Relaxed structures from a DFT study of NiAl3 (Pnma); cementite-type structure, axes c < a < b, in tension along [010]

They can include metastable forms, forms that only their symmetry keeps from distorting, and reference structures, such as a clean host or a free molecule. Many lattices were held, and may come from another functional.

The crystal (NiAl3), relaxed in r2SCAN with its tensile strain held at 1% and its other strains free:
{"group": "Pnma", "cell": {"a": 6.556, "b": 7.375, "c": 4.746}, "sites": [["Al", "4c", 0.008, 0.25, 0.9159], ["Al", "8d", 0.1703, 0.056, 0.3652], ["Ni", "4c", 0.1303, 0.75, 0.5571]]}

The crystal (NiAl3), relaxed in r2SCAN with its tensile strain held at 2.5% and its other strains free:
{"group": "Pnma", "cell": {"a": 6.521, "b": 7.484, "c": 4.737}, "sites": [["Al", "4c", 0.0055, 0.75, 0.9157], ["Al", "8d", 0.1698, 0.5549, 0.3635], ["Ni", "4c", 0.1311, 0.25, 0.559]]}

The crystal (NiAl3), relaxed in r2SCAN with its tensile strain held at 5% and its other strains free:
{"group": "Pnma", "cell": {"a": 6.445, "b": 7.667, "c": 4.736}, "sites": [["Al", "4c", 0.0014, 0.25, 0.4152], ["Al", "8d", 0.1691, 0.0525, 0.8589], ["Ni", "4c", 0.1321, 0.75, 0.0612]]}

The crystal (NiAl3), relaxed in r2SCAN with its tensile strain held at 7.5% and its other strains free:
{"group": "Pnma", "cell": {"a": 6.328, "b": 7.85, "c": 4.75}, "sites": [["Al", "4c", 0.005, 0.75, 0.9144], ["Al", "8d", 0.1686, 0.048, 0.6484], ["Ni", "4c", 0.1331, 0.75, 0.4344]]}

The crystal (NiAl3), relaxed in r2SCAN with its tensile strain held at 10% and its other strains free:
{"group": "Pnma", "cell": {"a": 6.2, "b": 8.032, "c": 4.77}, "sites": [["Al", "4c", 0.0114, 0.25, 0.9139], ["Al", "8d", 0.1684, 0.5434, 0.6563], ["Ni", "4c", 0.1335, 0.25, 0.4299]]}

The crystal (NiAl3), relaxed in r2SCAN with its tensile strain held at 12.5% and its other strains free:
{"group": "Pnma", "cell": {"a": 6.073, "b": 8.215, "c": 4.791}, "sites": [["Al", "4c", 0.0173, 0.25, 0.5865], ["Al", "8d", 0.1681, 0.5398, 0.8362], ["Ni", "4c", 0.1338, 0.25, 0.0732]]}

The crystal (NiAl3), relaxed in r2SCAN with its tensile strain held at 15% and its other strains free:
{"group": "Pnma", "cell": {"a": 5.885, "b": 8.397, "c": 4.82}, "sites": [["Al", "4c", 0.0243, 0.25, 0.9113], ["Al", "8d", 0.1679, 0.5362, 0.6722], ["Ni", "4c", 0.1328, 0.25, 0.4211]]}

The crystal (NiAl3), relaxed in r2SCAN with its tensile strain held at 17.5% and its other strains free:
{"group": "Pnma", "cell": {"a": 5.59, "b": 8.58, "c": 4.869}, "sites": [["Al", "4c", 0.0303, 0.25, 0.5972], ["Al", "8d", 0.1697, 0.5335, 0.8215], ["Ni", "4c", 0.1267, 0.25, 0.0894]]}

The crystal (NiAl3), relaxed in r2SCAN with its tensile strain held at 13.5% and its other strains free:
{"group": "Pnma", "cell": {"a": 6.008, "b": 8.288, "c": 4.801}, "sites": [["Al", "4c", 0.02, 0.25, 0.5873], ["Al", "8d", 0.1678, 0.5385, 0.8328], ["Ni", "4c", 0.1335, 0.25, 0.0753]]}

The crystal (NiAl3), relaxed in PBEsol with its tensile strain held at 1% and its other strains free:
{"group": "Pnma", "cell": {"a": 6.55, "b": 7.399, "c": 4.766}, "sites": [["Al", "4c", 0.0076, 0.75, 0.0852], ["Al", "8d", 0.1709, 0.5552, 0.6357], ["Ni", "4c", 0.13, 0.25, 0.4417]]}

The crystal (NiAl3), relaxed in PBEsol with its tensile strain held at 2.5% and its other strains free:
{"group": "Pnma", "cell": {"a": 6.513, "b": 7.509, "c": 4.758}, "sites": [["Al", "4c", 0.0054, 0.75, 0.0856], ["Al", "8d", 0.1704, 0.5541, 0.6372], ["Ni", "4c", 0.1307, 0.25, 0.4401]]}

The crystal (NiAl3), relaxed in PBEsol with its tensile strain held at 5% and its other strains free:
{"group": "Pnma", "cell": {"a": 6.441, "b": 7.692, "c": 4.752}, "sites": [["Al", "4c", 0.0015, 0.75, 0.4135], ["Al", "8d", 0.1698, 0.5519, 0.8594], ["Ni", "4c", 0.1319, 0.25, 0.0631]]}

The crystal (NiAl3), relaxed in PBEsol with its tensile strain held at 7.5% and its other strains free:
{"group": "Pnma", "cell": {"a": 6.33, "b": 7.875, "c": 4.758}, "sites": [["Al", "4c", 0.004, 0.25, 0.9116], ["Al", "8d", 0.1696, 0.5482, 0.6464], ["Ni", "4c", 0.1329, 0.25, 0.4318]]}

The crystal (NiAl3), relaxed in PBEsol with its tensile strain held at 10% and its other strains free:
{"group": "Pnma", "cell": {"a": 6.219, "b": 8.058, "c": 4.772}, "sites": [["Al", "4c", 0.0093, 0.75, 0.9099], ["Al", "8d", 0.1695, 0.0449, 0.6522], ["Ni", "4c", 0.1335, 0.75, 0.4274]]}

The crystal (NiAl3), relaxed in PBEsol with its tensile strain held at 12.5% and its other strains free:
{"group": "Pnma", "cell": {"a": 6.105, "b": 8.241, "c": 4.787}, "sites": [["Al", "4c", 0.0143, 0.25, 0.908], ["Al", "8d", 0.1692, 0.542, 0.6587], ["Ni", "4c", 0.1337, 0.25, 0.423]]}

The crystal (NiAl3), relaxed in PBEsol with its tensile strain held at 15% and its other strains free:
{"group": "Pnma", "cell": {"a": 5.916, "b": 8.424, "c": 4.816}, "sites": [["Al", "4c", 0.0209, 0.25, 0.9054], ["Al", "8d", 0.1688, 0.5387, 0.6678], ["Ni", "4c", 0.1323, 0.25, 0.4178]]}

The crystal (NiAl3), relaxed in PBEsol with its tensile strain held at 14.37% and its other strains free:
{"group": "Pnma", "cell": {"a": 5.984, "b": 8.378, "c": 4.803}, "sites": [["Al", "4c", 0.0187, 0.25, 0.5936], ["Al", "8d", 0.1688, 0.5399, 0.8351], ["Ni", "4c", 0.1328, 0.25, 0.0802]]}

The crystal (NiAl3), relaxed in PBEsol with its tensile strain held at 13.75% and its other strains free:
{"group": "Pnma", "cell": {"a": 6.03, "b": 8.333, "c": 4.798}, "sites": [["Al", "4c", 0.0171, 0.25, 0.093], ["Al", "8d", 0.169, 0.5406, 0.3373], ["Ni", "4c", 0.1331, 0.25, 0.5791]]}

The crystal (NiAl3), relaxed in RPBE with its tensile strain held at 1% and its other strains free:
{"group": "Pnma", "cell": {"a": 6.637, "b": 7.52, "c": 4.837}, "sites": [["Al", "4c", 0.0051, 0.75, 0.9161], ["Al", "8d", 0.1709, 0.5542, 0.3634], ["Ni", "4c", 0.1305, 0.25, 0.5587]]}

The crystal (NiAl3), relaxed in RPBE with its tensile strain held at 2.5% and its other strains free:
{"group": "Pnma", "cell": {"a": 6.597, "b": 7.632, "c": 4.83}, "sites": [["Al", "4c", 0.0024, 0.25, 0.416], ["Al", "8d", 0.1703, 0.0529, 0.8616], ["Ni", "4c", 0.1316, 0.75, 0.0604]]}

The crystal (NiAl3), relaxed in RPBE with its tensile strain held at 5% and its other strains free:
{"group": "Pnma", "cell": {"a": 6.515, "b": 7.818, "c": 4.826}, "sites": [["Al", "4c", 0.0026, 0.25, 0.5845], ["Al", "8d", 0.1697, 0.5499, 0.8571], ["Ni", "4c", 0.133, 0.25, 0.0635]]}

The crystal (NiAl3), relaxed in RPBE with its tensile strain held at 7.5% and its other strains free:
{"group": "Pnma", "cell": {"a": 6.401, "b": 8.004, "c": 4.839}, "sites": [["Al", "4c", 0.0085, 0.25, 0.5853], ["Al", "8d", 0.1694, 0.5457, 0.8503], ["Ni", "4c", 0.1338, 0.25, 0.0676]]}

The crystal (NiAl3), relaxed in RPBE with its tensile strain held at 10% and its other strains free:
{"group": "Pnma", "cell": {"a": 6.286, "b": 8.19, "c": 4.855}, "sites": [["Al", "4c", 0.0142, 0.25, 0.5868], ["Al", "8d", 0.1696, 0.5419, 0.8447], ["Ni", "4c", 0.1344, 0.25, 0.0724]]}

The crystal (NiAl3), relaxed in RPBE with its tensile strain held at 12.5% and its other strains free:
{"group": "Pnma", "cell": {"a": 6.178, "b": 8.376, "c": 4.869}, "sites": [["Al", "4c", 0.0194, 0.25, 0.5888], ["Al", "8d", 0.1695, 0.5392, 0.839], ["Ni", "4c", 0.1353, 0.25, 0.0765]]}

The crystal (NiAl3), relaxed in RPBE with its tensile strain held at 15% and its other strains free:
{"group": "Pnma", "cell": {"a": 5.975, "b": 8.562, "c": 4.901}, "sites": [["Al", "4c", 0.0269, 0.25, 0.9085], ["Al", "8d", 0.1693, 0.5358, 0.6696], ["Ni", "4c", 0.1345, 0.25, 0.4181]]}

The crystal (NiAl3), relaxed in RPBE with its tensile strain held at 14.37% and its other strains free:
{"group": "Pnma", "cell": {"a": 6.034, "b": 8.515, "c": 4.891}, "sites": [["Al", "4c", 0.0251, 0.25, 0.5902], ["Al", "8d", 0.169, 0.5367, 0.8323], ["Ni", "4c", 0.1348, 0.25, 0.08]]}

The crystal (NiAl3), relaxed in RPBE with its tensile strain held at 14.06% and its other strains free:
{"group": "Pnma", "cell": {"a": 6.069, "b": 8.492, "c": 4.885}, "sites": [["Al", "4c", 0.024, 0.25, 0.9102], ["Al", "8d", 0.1689, 0.5372, 0.6665], ["Ni", "4c", 0.1352, 0.25, 0.4209]]}

The crystal (NiAl3), relaxed in RPBE with its tensile strain held at 13.2% and its other strains free:
{"group": "Pnma", "cell": {"a": 6.136, "b": 8.428, "c": 4.874}, "sites": [["Al", "4c", 0.0215, 0.25, 0.9111], ["Al", "8d", 0.169, 0.5385, 0.6637], ["Ni", "4c", 0.1351, 0.25, 0.4227]]}

The crystal (NiAl3), relaxed in RPBE with its tensile strain held at 13.48% and its other strains free:
{"group": "Pnma", "cell": {"a": 6.113, "b": 8.449, "c": 4.877}, "sites": [["Al", "4c", 0.0224, 0.25, 0.5892], ["Al", "8d", 0.169, 0.538, 0.8354], ["Ni", "4c", 0.1353, 0.25, 0.078]]}

The crystal (NiAl3), relaxed in RPBE with its tensile strain held at 13.75% and its other strains free:
{"group": "Pnma", "cell": {"a": 6.094, "b": 8.469, "c": 4.881}, "sites": [["Al", "4c", 0.0227, 0.25, 0.5897], ["Al", "8d", 0.1691, 0.5378, 0.8347], ["Ni", "4c", 0.1348, 0.25, 0.0788]]}
